Relaxed structures from a DFT study of a neutral Bi atom on Si's site in clean Si(001)-2×1, strained by −3.0% in its plane

They can include metastable forms and reference structures, such as a clean host or a free molecule. Learned potentials proposed many of the starting structures, and made any amorphous part.

A slab (BiH32Si223, net moment 1 μB), relaxed in r2SCAN+rVV10 with the first 64 atoms held:
256
Lattice="14.9135 0 0 0 14.9135 0 0 0 32.5" pbc="T T F"
H 1.111 1.864 6
H 2.618 1.864 6
H 4.839 1.864 6
H 6.346 1.864 6
H 8.568 1.864 6
H 10.074 1.864 6
H 12.296 1.864 6
H 13.803 1.864 6
H 1.111 5.593 6
H 2.618 5.593 6
H 4.839 5.593 6
H 6.346 5.593 6
H 8.568 5.593 6
H 10.074 5.593 6
H 12.296 5.593 6
H 13.803 5.593 6
H 1.111 9.321 6
H 2.618 9.321 6
H 4.839 9.321 6
H 6.346 9.321 6
H 8.568 9.321 6
H 10.074 9.321 6
H 12.296 9.321 6
H 13.803 9.321 6
H 1.111 13.049 6
H 2.618 13.049 6
H 4.839 13.049 6
H 6.346 13.049 6
H 8.568 13.049 6
H 10.074 13.049 6
H 12.296 13.049 6
H 13.803 13.049 6
Si 0 1.864 6.993
Si 3.728 1.864 6.993
Si 7.457 1.864 6.993
Si 11.185 1.864 6.993
Si 0 5.593 6.993
Si 3.728 5.593 6.993
Si 7.457 5.593 6.993
Si 11.185 5.593 6.993
Si 0 9.321 6.993
Si 3.728 9.321 6.993
Si 7.457 9.321 6.993
Si 11.185 9.321 6.993
Si 0 13.049 6.993
Si 3.728 13.049 6.993
Si 7.457 13.049 6.993
Si 11.185 13.049 6.993
Si 0 0 8.38
Si 3.728 0 8.38
Si 7.457 0 8.38
Si 11.185 0 8.38
Si 0 3.728 8.38
Si 3.728 3.728 8.38
Si 7.457 3.728 8.38
Si 11.185 3.728 8.38
Si 0 7.457 8.38
Si 3.728 7.457 8.38
Si 7.457 7.457 8.38
Si 11.185 7.457 8.38
Si 0 11.185 8.38
Si 3.728 11.185 8.38
Si 7.457 11.185 8.38
Si 11.185 11.185 8.38
Si 1.864 3.728 9.765
Si 5.593 3.727 9.772
Si 9.321 3.727 9.765
Si 13.05 3.728 9.772
Si 1.864 7.457 9.765
Si 5.592 7.459 9.772
Si 9.321 7.459 9.765
Si 13.05 7.458 9.772
Si 1.863 11.19 9.762
Si 5.593 11.187 9.772
Si 9.32 11.187 9.765
Si 13.051 11.19 9.77
Si 1.863 14.908 9.762
Si 5.593 14.912 9.772
Si 9.32 14.911 9.765
Si 13.051 14.909 9.77
Si 1.856 1.858 11.143
Si 9.324 5.593 11.148
Si 1.856 9.327 11.143
Si 5.592 1.862 11.164
Si 9.321 1.862 11.15
Si 13.057 1.858 11.157
Si 1.862 5.593 11.15
Si 5.589 5.593 11.161
Si 13.052 5.593 11.164
Si 5.592 9.323 11.164
Si 9.321 9.323 11.15
Si 13.057 9.327 11.157
Si 1.865 13.05 11.156
Si 5.592 13.049 11.168
Si 9.321 13.049 11.155
Si 13.049 13.049 11.169
Si 3.71 1.849 12.534
Si 11.187 1.849 12.533
Si 0.008 1.86 12.55
Si 7.464 1.858 12.547
Si 3.719 5.592 12.546
Si 7.464 5.593 12.538
Si 11.18 5.592 12.545
Si 3.711 9.337 12.534
Si 7.464 9.326 12.548
Si 11.187 9.337 12.533
Si 0.008 5.593 12.552
Si 0.008 9.324 12.55
Si 0.008 13.05 12.552
Si 3.721 13.049 12.554
Si 7.464 13.05 12.553
Si 11.176 13.049 12.553
Si 0.017 -0.001 13.944
Si 3.717 0 13.944
Si 7.473 0 13.946
Si 11.177 -0.001 13.944
Si 0.012 3.726 13.939
Si 3.688 3.711 13.915
Si 7.467 3.731 13.928
Si 11.192 3.711 13.914
Si 0.018 7.459 13.94
Si 3.695 7.474 13.914
Si 7.474 7.454 13.93
Si 11.198 7.474 13.913
Si 0.011 11.186 13.942
Si 3.71 11.186 13.945
Si 7.466 11.185 13.945
Si 11.17 11.186 13.945
Si 5.569 3.684 15.265
Si 9.337 3.684 15.317
Si 13.05 3.723 15.307
Si 5.575 7.5 15.265
Si 9.347 7.5 15.317
Si 13.056 7.462 15.307
Si 5.589 11.188 15.31
Si 13.048 11.188 15.309
Si 5.596 14.912 15.311
Si 13.054 14.911 15.31
Si 1.857 3.725 15.362
Si 1.867 7.462 15.361
Si 1.858 11.188 15.363
Si 9.315 11.187 15.361
Si 1.868 14.912 15.363
Si 9.325 14.91 15.361
Si 5.386 5.592 16.542
Si 9.524 5.591 16.613
Si 5.582 1.86 16.701
Si 13.053 1.862 16.69
Si 13.074 5.592 16.683
Si 5.581 9.326 16.699
Si 13.053 9.325 16.689
Si 5.591 13.05 16.697
Si 13.05 13.049 16.694
Si 1.861 1.862 16.764
Si 9.328 1.858 16.771
Si 1.841 5.593 16.76
Si 1.86 9.324 16.764
Si 9.328 9.326 16.771
Si 1.863 13.05 16.767
Si 9.322 13.049 16.767
Si 7.419 1.811 18.116
Si 3.757 1.86 18.125
Si 11.229 1.858 18.12
Si 14.876 1.86 18.121
Si 3.718 5.59 18.137
Bi 7.418 5.592 18.14
Si 11.273 5.589 18.134
Si 14.877 5.597 18.128
Si 3.757 9.333 18.124
Si 11.229 9.334 18.119
Si 14.876 9.321 18.121
Si 7.417 9.366 18.114
Si 3.763 13.048 18.123
Si 11.222 13.046 18.12
Si 7.42 13.051 18.122
Si 14.877 13.053 18.122
Si 14.835 0.001 19.52
Si 3.806 3.719 19.521
Si 11.267 3.716 19.517
Si 14.878 3.725 19.508
Si 3.764 7.469 19.51
Si 11.227 7.469 19.5
Si 14.837 7.462 19.52
Si 3.803 11.19 19.526
Si 7.418 11.207 19.523
Si 11.259 11.189 19.522
Si 14.876 11.186 19.508
Si 3.762 14.91 19.515
Si 7.378 14.889 19.537
Si 11.22 14.91 19.509
Si 7.429 3.508 19.686
Si 7.381 7.673 19.692
Si 1.843 0.001 20.8
Si 1.88 3.727 20.799
Si 1.847 7.461 20.8
Si 9.351 7.476 20.849
Si 1.878 11.186 20.798
Si 9.34 11.18 20.804
Si 9.309 14.91 20.805
Si 9.389 3.699 20.862
Si 13.016 0.002 21.01
Si 13.083 3.728 21.013
Si 13.018 7.462 21.012
Si 5.616 11.189 21.023
Si 13.079 11.186 21.01
Si 5.553 14.911 21.025
Si 5.577 3.704 21.075
Si 5.512 7.484 21.076
Si 9.341 1.829 22.22
Si 1.867 1.864 22.171
Si 1.865 5.593 22.162
Si 9.312 5.592 22.185
Si 1.869 9.325 22.172
Si 9.344 9.34 22.21
Si 1.857 13.05 22.166
Si 9.316 13.044 22.167
Si 13.046 1.863 22.44
Si 13.045 5.596 22.432
Si 13.044 9.326 22.441
Si 13.04 13.051 22.431
Si 5.572 1.837 22.487
Si 5.594 5.594 22.467
Si 5.575 9.35 22.487
Si 5.584 13.049 22.453
Si 0.091 1.744 23.72
Si 7.55 1.736 23.748
Si 3.622 5.479 23.73
Si 11.091 5.491 23.724
Si 0.092 5.71 23.711
Si 7.555 5.71 23.743
Si 0.092 9.201 23.717
Si 7.555 9.207 23.741
Si 3.618 12.935 23.731
Si 11.083 12.94 23.715
Si 0.081 13.166 23.714
Si 7.551 13.166 23.725
Si 3.612 1.976 23.755
Si 11.116 1.98 23.768
Si 3.614 9.461 23.758
Si 11.109 9.461 23.761
Si 10.205 0.005 24.494
Si 0.974 3.727 24.477
Si 8.435 3.721 24.495
Si 2.734 7.465 24.487
Si 10.212 7.475 24.493
Si 0.968 11.187 24.478
Si 8.445 11.19 24.493
Si 2.712 14.909 24.492
Si 3.172 3.738 25.271
Si 10.641 3.749 25.26
Si 0.528 7.453 25.25
Si 8.009 7.459 25.27
Si 3.16 11.205 25.282
Si 10.648 11.216 25.277
Si 0.508 14.907 25.256
Si 8 14.899 25.274

A slab (BiH32Si223, net moment 1 μB), relaxed in r2SCAN+rVV10 with the first 64 atoms held:
256
Lattice="14.9135 0 0 0 14.9135 0 0 0 32.5" pbc="T T F"
H 1.111 1.864 6
H 2.618 1.864 6
H 4.839 1.864 6
H 6.346 1.864 6
H 8.568 1.864 6
H 10.074 1.864 6
H 12.296 1.864 6
H 13.803 1.864 6
H 1.111 5.593 6
H 2.618 5.593 6
H 4.839 5.593 6
H 6.346 5.593 6
H 8.568 5.593 6
H 10.074 5.593 6
H 12.296 5.593 6
H 13.803 5.593 6
H 1.111 9.321 6
H 2.618 9.321 6
H 4.839 9.321 6
H 6.346 9.321 6
H 8.568 9.321 6
H 10.074 9.321 6
H 12.296 9.321 6
H 13.803 9.321 6
H 1.111 13.049 6
H 2.618 13.049 6
H 4.839 13.049 6
H 6.346 13.049 6
H 8.568 13.049 6
H 10.074 13.049 6
H 12.296 13.049 6
H 13.803 13.049 6
Si 0 1.864 6.993
Si 3.728 1.864 6.993
Si 7.457 1.864 6.993
Si 11.185 1.864 6.993
Si 0 5.593 6.993
Si 3.728 5.593 6.993
Si 7.457 5.593 6.993
Si 11.185 5.593 6.993
Si 0 9.321 6.993
Si 3.728 9.321 6.993
Si 7.457 9.321 6.993
Si 11.185 9.321 6.993
Si 0 13.049 6.993
Si 3.728 13.049 6.993
Si 7.457 13.049 6.993
Si 11.185 13.049 6.993
Si 0 0 8.38
Si 3.728 0 8.38
Si 7.457 0 8.38
Si 11.185 0 8.38
Si 0 3.728 8.38
Si 3.728 3.728 8.38
Si 7.457 3.728 8.38
Si 11.185 3.728 8.38
Si 0 7.457 8.38
Si 3.728 7.457 8.38
Si 7.457 7.457 8.38
Si 11.185 7.457 8.38
Si 0 11.185 8.38
Si 3.728 11.185 8.38
Si 7.457 11.185 8.38
Si 11.185 11.185 8.38
Si 1.864 0 9.767
Si 5.592 0 9.774
Si 9.322 0 9.767
Si 13.049 0 9.774
Si 1.865 3.727 9.769
Si 5.585 3.707 9.761
Si 9.329 3.707 9.754
Si 13.049 3.727 9.777
Si 1.865 7.457 9.77
Si 5.595 7.457 9.77
Si 9.319 7.457 9.763
Si 13.049 7.457 9.777
Si 1.864 11.187 9.769
Si 5.585 11.207 9.761
Si 9.329 11.207 9.754
Si 13.049 11.186 9.777
Si 5.55 5.574 11.136
Si 9.363 5.574 11.124
Si 5.55 9.34 11.136
Si 9.363 9.339 11.124
Si 1.862 1.863 11.157
Si 5.589 1.858 11.176
Si 9.325 1.858 11.163
Si 13.052 1.863 11.171
Si 1.86 5.592 11.158
Si 13.052 5.592 11.172
Si 1.86 9.322 11.157
Si 13.052 9.321 11.172
Si 1.862 13.051 11.157
Si 5.589 13.056 11.176
Si 9.324 13.056 11.163
Si 13.052 13.05 11.171
Si 7.463 5.391 12.416
Si 7.463 9.523 12.415
Si 7.465 1.838 12.557
Si 0.008 1.862 12.558
Si 3.716 1.86 12.557
Si 11.182 1.86 12.558
Si 0.008 5.591 12.562
Si 3.712 5.582 12.566
Si 11.185 5.583 12.568
Si 0.008 9.323 12.562
Si 3.712 9.332 12.566
Si 11.185 9.331 12.568
Si 0.008 13.051 12.559
Si 3.716 13.054 12.558
Si 7.465 13.076 12.557
Si 11.182 13.054 12.558
Si 3.666 7.457 13.942
Si 11.227 7.457 13.947
Si 0.017 0 13.953
Si 3.715 0.001 13.954
Si 7.474 0 13.967
Si 11.179 0 13.954
Si 0.011 3.725 13.951
Si 3.702 3.719 13.955
Si 7.468 3.678 13.969
Si 11.178 3.719 13.955
Si 0.018 7.457 13.95
Bi 7.479 7.457 13.976
Si 0.011 11.188 13.951
Si 3.702 11.195 13.955
Si 7.467 11.235 13.969
Si 11.178 11.194 13.955
Si 5.591 0.001 15.323
Si 13.055 0 15.321
Si 5.578 3.723 15.319
Si 13.052 3.725 15.324
Si 13.08 7.457 15.334
Si 5.578 11.191 15.319
Si 13.052 11.188 15.324
Si 1.867 0 15.373
Si 9.332 0 15.376
Si 1.855 3.725 15.377
Si 9.329 3.723 15.372
Si 1.845 7.457 15.386
Si 1.854 11.188 15.377
Si 9.329 11.19 15.372
Si 5.38 7.458 15.487
Si 9.548 7.456 15.547
Si 5.591 1.862 16.709
Si 13.052 1.862 16.706
Si 13.054 5.586 16.709
Si 13.054 9.328 16.709
Si 5.591 13.052 16.709
Si 13.052 13.052 16.706
Si 1.863 1.862 16.779
Si 9.324 1.861 16.783
Si 5.57 5.546 16.756
Si 9.347 5.544 16.832
Si 1.862 5.586 16.781
Si 1.862 9.327 16.782
Si 5.57 9.369 16.757
Si 9.347 9.369 16.833
Si 1.863 13.052 16.778
Si 9.324 13.051 16.781
Si 3.762 1.867 18.136
Si 7.42 1.861 18.132
Si 11.227 1.866 18.136
Si 14.877 1.86 18.136
Si 14.878 5.591 18.14
Si 14.878 9.322 18.14
Si 3.761 13.048 18.135
Si 11.227 13.047 18.135
Si 7.421 13.051 18.131
Si 14.877 13.053 18.135
Si 3.74 5.571 18.169
Si 7.422 5.597 18.15
Si 11.252 5.57 18.169
Si 3.741 9.344 18.169
Si 7.421 9.315 18.151
Si 11.252 9.344 18.17
Si 3.764 0.001 19.521
Si 7.38 -0.001 19.53
Si 11.223 0 19.521
Si 14.836 -0.001 19.533
Si 7.422 3.722 19.526
Si 14.878 3.724 19.525
Si 3.763 7.458 19.529
Si 7.381 7.456 19.546
Si 11.227 7.457 19.529
Si 14.837 7.456 19.533
Si 7.422 11.191 19.526
Si 14.878 11.19 19.525
Si 3.795 3.711 19.556
Si 11.277 3.71 19.557
Si 3.795 11.204 19.555
Si 11.277 11.204 19.557
Si 1.846 0.001 20.81
Si 9.304 0 20.806
Si 1.872 3.721 20.825
Si 9.341 3.725 20.813
Si 1.844 7.458 20.814
Si 9.309 7.456 20.813
Si 1.872 11.194 20.824
Si 9.341 11.186 20.812
Si 5.561 0 21.021
Si 13.02 0 21.026
Si 5.626 3.726 21.029
Si 13.094 3.72 21.041
Si 5.558 7.457 21.031
Si 13.023 7.457 21.03
Si 5.626 11.189 21.029
Si 13.094 11.193 21.041
Si 1.858 1.857 22.19
Si 9.321 1.86 22.179
Si 1.863 5.593 22.18
Si 9.323 5.59 22.177
Si 1.863 9.322 22.182
Si 9.323 9.322 22.18
Si 1.858 13.058 22.187
Si 9.32 13.052 22.177
Si 5.595 1.861 22.451
Si 13.056 1.856 22.462
Si 5.594 5.591 22.452
Si 13.054 5.592 22.455
Si 5.594 9.323 22.452
Si 13.054 9.321 22.455
Si 5.595 13.053 22.451
Si 13.056 13.057 22.462
Si 7.553 1.742 23.735
Si 3.636 1.982 23.735
Si 11.09 1.982 23.733
Si 3.634 5.474 23.732
Si 11.092 5.475 23.732
Si 0.098 5.711 23.739
Si 7.554 5.711 23.732
Si 0.097 9.201 23.741
Si 7.554 9.202 23.733
Si 3.634 9.441 23.734
Si 11.092 9.441 23.734
Si 3.635 12.934 23.733
Si 11.09 12.934 23.731
Si 0.098 13.175 23.75
Si 7.553 13.17 23.734
Si 0.097 1.736 23.752
Si 2.747 0.001 24.494
Si 10.197 0.002 24.488
Si 0.986 3.725 24.49
Si 8.442 3.727 24.484
Si 2.746 7.458 24.487
Si 10.201 7.458 24.485
Si 0.987 11.186 24.489
Si 8.443 11.186 24.484
Si 7.997 -0.001 25.271
Si 3.19 3.73 25.266
Si 10.643 3.729 25.264
Si 0.546 7.454 25.274
Si 7.999 7.456 25.266
Si 3.19 11.188 25.266
Si 10.644 11.189 25.264
Si 0.549 14.912 25.291

A slab (BiH32Si223, net moment 1 μB), relaxed in r2SCAN+rVV10 with the first 64 atoms held:
256
Lattice="14.9135 0 0 0 14.9135 0 0 0 32.5" pbc="T T F"
H 1.111 1.864 6
H 2.618 1.864 6
H 4.839 1.864 6
H 6.346 1.864 6
H 8.568 1.864 6
H 10.074 1.864 6
H 12.296 1.864 6
H 13.803 1.864 6
H 1.111 5.593 6
H 2.618 5.593 6
H 4.839 5.593 6
H 6.346 5.593 6
H 8.568 5.593 6
H 10.074 5.593 6
H 12.296 5.593 6
H 13.803 5.593 6
H 1.111 9.321 6
H 2.618 9.321 6
H 4.839 9.321 6
H 6.346 9.321 6
H 8.568 9.321 6
H 10.074 9.321 6
H 12.296 9.321 6
H 13.803 9.321 6
H 1.111 13.049 6
H 2.618 13.049 6
H 4.839 13.049 6
H 6.346 13.049 6
H 8.568 13.049 6
H 10.074 13.049 6
H 12.296 13.049 6
H 13.803 13.049 6
Si 0 1.864 6.993
Si 3.728 1.864 6.993
Si 7.457 1.864 6.993
Si 11.185 1.864 6.993
Si 0 5.593 6.993
Si 3.728 5.593 6.993
Si 7.457 5.593 6.993
Si 11.185 5.593 6.993
Si 0 9.321 6.993
Si 3.728 9.321 6.993
Si 7.457 9.321 6.993
Si 11.185 9.321 6.993
Si 0 13.049 6.993
Si 3.728 13.049 6.993
Si 7.457 13.049 6.993
Si 11.185 13.049 6.993
Si 0 0 8.38
Si 3.728 0 8.38
Si 7.457 0 8.38
Si 11.185 0 8.38
Si 0 3.728 8.38
Si 3.728 3.728 8.38
Si 7.457 3.728 8.38
Si 11.185 3.728 8.38
Si 0 7.457 8.38
Si 3.728 7.457 8.38
Si 7.457 7.457 8.38
Si 11.185 7.457 8.38
Si 0 11.185 8.38
Si 3.728 11.185 8.38
Si 7.457 11.185 8.38
Si 11.185 11.185 8.38
Si 1.865 0 9.764
Si 5.593 0 9.771
Si 9.321 0 9.764
Si 13.049 0 9.771
Si 1.864 3.728 9.764
Si 5.592 3.729 9.771
Si 9.321 3.728 9.764
Si 13.049 3.728 9.772
Si 1.865 7.457 9.764
Si 5.593 7.457 9.772
Si 9.321 7.457 9.764
Si 13.049 7.457 9.772
Si 1.864 11.185 9.764
Si 5.592 11.185 9.771
Si 9.321 11.185 9.764
Si 13.049 11.185 9.771
Si 1.865 1.864 11.15
Si 9.321 1.864 11.15
Si 1.865 5.593 11.149
Si 9.32 5.593 11.149
Si 1.865 9.321 11.15
Si 9.321 9.321 11.15
Si 1.865 13.049 11.15
Si 9.32 13.049 11.148
Si 5.593 1.864 11.163
Si 13.049 1.864 11.164
Si 5.593 5.593 11.163
Si 13.049 5.593 11.163
Si 5.593 9.321 11.163
Si 13.049 9.321 11.164
Si 5.593 13.049 11.163
Si 13.047 13.049 11.162
Si 0.009 1.863 12.545
Si 3.722 1.864 12.546
Si 7.465 1.864 12.546
Si 11.177 1.864 12.546
Si 0.008 5.592 12.544
Si 3.721 5.593 12.546
Si 7.464 5.592 12.546
Si 11.176 5.593 12.545
Si 0.009 9.322 12.545
Si 3.722 9.321 12.546
Si 7.465 9.321 12.546
Si 11.177 9.322 12.546
Si 0.006 13.049 12.541
Si 3.722 13.049 12.546
Si 7.464 13.048 12.545
Si 11.175 13.05 12.544
Si 3.715 0 13.935
Si 7.467 -0.001 13.935
Si 11.166 -0.001 13.935
Si 0.018 3.728 13.933
Si 3.72 3.729 13.935
Si 7.474 3.728 13.935
Si 11.174 3.729 13.934
Si 0.01 7.457 13.932
Si 3.712 7.457 13.936
Si 7.465 7.456 13.935
Si 11.165 7.457 13.935
Si 0.017 11.187 13.933
Si 3.722 11.185 13.936
Si 7.474 11.185 13.936
Si 11.173 11.187 13.935
Si 0.01 14.911 13.932
Si 1.869 3.728 15.349
Si 5.598 3.728 15.299
Si 13.054 3.729 15.295
Si 1.859 7.457 15.349
Si 5.589 7.458 15.301
Si 13.045 7.459 15.294
Si 1.869 11.188 15.346
Si 5.599 11.185 15.303
Si 13.052 11.189 15.295
Si 1.861 14.909 15.346
Si 5.591 14.911 15.302
Si 13.045 14.912 15.295
Si 9.315 -0.001 15.352
Si 9.325 3.729 15.352
Si 9.314 7.458 15.352
Si 9.324 11.186 15.353
Si 1.858 1.859 16.742
Si 5.595 1.864 16.678
Si 13.046 1.863 16.673
Si 1.865 5.593 16.75
Si 5.594 5.592 16.679
Si 13.05 5.595 16.672
Si 1.857 9.325 16.744
Si 5.594 9.32 16.683
Si 13.042 9.324 16.672
Si 5.6 13.048 16.685
Si 13.053 13.051 16.678
Si 9.32 1.864 16.751
Si 9.318 5.593 16.752
Si 9.314 9.321 16.753
Si 1.878 13.048 16.751
Si 9.321 13.049 16.754
Si 3.758 1.849 18.091
Si 7.421 1.867 18.108
Si 11.222 1.862 18.102
Si 14.872 1.863 18.097
Si 3.766 5.595 18.104
Si 7.419 5.593 18.11
Si 11.223 5.598 18.098
Si 14.876 5.592 18.1
Si 3.756 9.328 18.095
Si 7.419 9.321 18.116
Si 11.217 9.324 18.101
Si 14.868 9.327 18.096
Si 3.776 13.045 18.115
Si 7.425 13.044 18.116
Si 14.888 13.05 18.096
Si 11.225 13.051 18.103
Si 3.819 0 19.502
Si 7.428 0.003 19.497
Si 11.268 0 19.496
Si 14.888 -0.001 19.485
Si 3.751 3.713 19.471
Si 7.383 3.73 19.503
Si 11.217 3.732 19.482
Si 14.825 3.725 19.487
Si 3.793 7.468 19.484
Si 7.42 7.453 19.504
Si 11.254 7.46 19.49
Si 14.864 7.462 19.481
Si 3.781 11.177 19.504
Si 7.386 11.181 19.514
Si 11.217 11.189 19.49
Si 14.845 11.19 19.488
Si 1.894 -0.001 20.772
Si 9.351 0.005 20.778
Si 1.833 3.718 20.759
Si 9.306 3.736 20.782
Si 1.87 7.466 20.76
Si 9.347 7.472 20.786
Si 1.85 11.183 20.77
Si 9.307 11.174 20.792
Si 5.634 0.001 21.001
Si 5.547 3.689 20.969
Si 13.011 3.731 20.983
Si 5.601 7.498 20.981
Si 13.066 7.459 20.982
Si 5.577 11.162 21.016
Si 13.028 11.197 20.97
Si 13.09 14.906 20.979
Si 1.875 1.864 22.143
Si 9.347 1.874 22.145
Si 1.79 5.591 22.107
Si 9.335 5.602 22.135
Si 1.877 9.32 22.143
Si 1.871 13.047 22.139
Si 9.325 13.053 22.146
Si 9.297 9.32 22.171
Si 5.398 5.588 22.307
Si 5.608 1.861 22.442
Si 13.064 1.859 22.395
Si 13.023 5.597 22.411
Si 13.074 9.335 22.386
Si 5.601 13.045 22.418
Si 13.052 13.047 22.413
Si 5.643 9.315 22.48
Si 3.641 1.738 23.72
Si 11.129 1.719 23.7
Si 7.59 1.947 23.708
Si 0.096 1.976 23.696
Si 0.055 5.471 23.698
Si 11.072 5.645 23.712
Si 3.53 5.709 23.676
Si 3.646 9.188 23.708
Si 11.128 9.29 23.67
Si 0.099 9.444 23.696
Si 0.097 12.926 23.697
Si 7.552 12.914 23.713
Si 3.641 13.154 23.703
Si 11.096 13.163 23.704
Si 7.616 9.318 23.772
Bi 7.438 5.649 23.985
Si 2.692 3.707 24.44
Si 0.975 7.452 24.441
Si 0.997 14.907 24.445
Si 8.491 14.873 24.423
Si 10.2 3.654 24.494
Si 2.74 11.17 24.451
Si 10.149 11.212 24.463
Si 10.342 7.508 24.913
Si 0.497 3.724 25.237
Si 3.17 7.444 25.241
Si 0.538 11.184 25.238
Si 7.959 11.161 25.226
Si 3.194 14.898 25.241
Si 10.68 14.901 25.244
Si 8.069 3.476 25.462
Si 8.022 7.768 25.532
